DFT results

formula & case & method & remark & absolute IR intensity A per cell (E-field perpendicular to the surface) [km/mol] \\
\hline
(101)-oriented alpha-cristobalite SiO$_{2}$ with 4.9 Q3 Si-OH surface sites per nm² & band of the bend of OH bonded to Si (mixed with the Si-O stretch of OH bonded to Si; motion of the slab's own bonds; one mode per cell) at the reacting site before the step O-H* + Ru(EtCp)(dmpd) → O-Ru(dmpd)* + EtCpH (dmpd = 2,4-dimethylpentadienyl), 1.6 nm² cell & r2SCAN+rVV10 & not checked against measurements & 2.2 \\